m-phase Hf0.5Zr0.5O2 (P21/c) containing aluminum at 9.38% and vanadium at 9.38% of all cations, cell and ions relaxed to zero stress, single Hf13Zr13Al3V3O64 SQS cell by r²SCAN+rVV10 => ρ 7.282 g cm⁻³, effective polar phonon frequency 337 cm-1
P21/c Hf0.5Zr0.5O2 co-doped with 3.12% Y on the cation sublattice and 1.56% F on the anion sublattice, cell and ions relaxed to zero stress, single Zr16Hf15YO63F SQS cell by r²SCAN+rVV10 => ρ 7.820 g cm⁻³, effective polar phonon frequency 346 cm-1
a-Mo60Si15O25, quenched from the melt by PBEsol (remark: a learned potential made the glass) => ρ 8.10 g cm⁻³
a-Ta54Al36N10, quenched from the melt by PBEsol (remark: a learned potential made the glass) => ρ 11.4 g cm⁻³
CuAl2 (space group I4/mcm), randomly distributed substitutional W on Al sites, concentration 9% on the aluminum sublattice, 6.2 per 100 sites overall by PBEsol => mass density 5.68 g cm⁻³, volume change relative to the perfect crystal with the same number of lattice sites (uncertainty at least 0.5 percentage points) -1.4 %
HfO2 (polar orthorhombic, No. 29) doped with La and V on 9.38% and 9.38% of the cation sites respectively, cell and ions relaxed to zero stress, single Hf26La3V3O64 SQS cell by r²SCAN+rVV10 (remark: the polar phase is strongly distorted) => ρ 9.368 g cm⁻³, effective polar phonon frequency 258 cm-1
solid Co(C17H23)2 (C17H23 has SMILES CC(C)(C)c1c[c-](C(C)(C)C)c2ccccc12), molecular crystal, SG P21/c, 4 f.u./primitive cell by rev-vdW-DF2 => ρ 1.248 g cm⁻³, length of the unique-axis lattice vector 9.617 Å
HfO2 (polar orthorhombic, No. 29) doped with Mg and Mo on 3.12% and 3.12% of the cation sites respectively, cell and ions relaxed to zero stress, single Hf30MgMoO64 SQS cell by r²SCAN+rVV10 => ρ 10.224 g cm⁻³, effective polar phonon frequency 304 cm-1
solid Os(C9H5F3N3)2(CO)2 (C9H5F3N3 has SMILES FC(F)(F)c1cc(-c2ccccn2)[n-]n1), ordered model of a disordered molecular solid, P2/c symmetry, primitive-cell Z = 4 by rev-vdW-DF2 => ρ 2.092 g cm⁻³, length of the unique-axis lattice vector 13.441 Å
Hf0.5Zr0.5O2 (orthorhombic, Pca21, polar) with 1.56% of the anions replaced by S, cell and ions relaxed to zero stress, single Hf16Zr16O63S SQS cell by r²SCAN+rVV10 => ρ 8.229 g cm⁻³, effective polar phonon frequency 305 cm-1